TiBr2Cl2 [P2, #3]; vdW-DF-cx; volume 27 Å³/atom